Simulation summary

DFT (r2SCAN) gives Ti2Rh (space group I4/mmm) a compression modulus of 174 GPa.
PET-MAD-S 1.6 (machine-learned potential) predicts that BaCa2Sr3F6 (barium calcium strontium fluoride) (space group C2/m, #12) has a compression modulus of 43 GPa.
DFT-PBEsol predicts that Bi2O2Se (space group I4/mmm) has a compression modulus of 88 GPa.
DFT-PBEsol gives ScIn2AlN4 (space group Cmmm) a compression modulus of 202 GPa.
DFT-PBEsol gives KNaIn2Si2 (space group P4mm) a compression modulus of 29 GPa.
DFT (r2SCAN) gives Y2AuZnSi2 (yttrium gold zinc silicide) (space group P-6m2, #187) a compression modulus of 97 GPa.
DFT (LDA) gives LaSbO4 (space group Cmmm, #65) a compression modulus of 159 GPa.
MACE-MPA-0+D3(BJ) (machine-learned potential) gives Mo4TeSSe6 (space group Cm, #8) a compression modulus of 53 GPa.
PBEsol+D3 gives Mg2CdHgTe4 (magnesium cadmium mercury telluride) (space group I-4, #82) a compression modulus of 43 GPa.
DFT-PBEsol gives CuAsS2 (space group Pnma, #62) a compression modulus of 53 GPa.
PET-OMAD-S+D3(BJ) (machine-learned potential) predicts that CuAlI4 (space group I-4) has a compression modulus of 18 GPa.
DFT-PBEsol gives intermetallic NbCd2 (space group P6/mmm, #191) a compression modulus of 119 GPa.
hybrid DFT (HSE06) gives ScAlTa2O8 (scandium aluminum tantalum oxide) (space group Imm2, #44) a compression modulus of 225 GPa.
DFT-PBEsol gives Ti4Ga3Hg (space group I4/mmm) a compression modulus of 129 GPa.
DFT-PBEsol gives intermetallic MgAu2Sn (space group Pm, #6) a compression modulus of 87 GPa.
hybrid DFT (HSE06) predicts that intermetallic YPtZnAl2 (space group I4mm, #107) has a compression modulus of 100 GPa.